HSE06 run on HfTi4NbN6 in #99, neutral titanium-on-niobium antisite, 48-atom cell, μ_i = μ_i(pure element) (remark: doubtful: it includes the strain energy of another functional's geometry) finished: E_f = -1.52 eV
PET-MAD-S 1.6 (machine-learned potential) run on LaYZnAl in F-43m, neutral La vacancy, 32-atom cell, from the pure elements finished: E_f = 2.57 eV
vdW-DF2 run on Mo2Se3Te, neutral Te vacancy in a sheet, 36-atom cell, from the pure elements (remark: doubtful: it includes the strain energy of another functional's geometry) finished: E_f = 0.35 eV
MACE-MPA-0 (machine-learned potential) run on VRh2Ga in P4/mmm, neutral V-on-Ga antisite, 32-atom cell, from the pure elements finished: E_f = 0.93 eV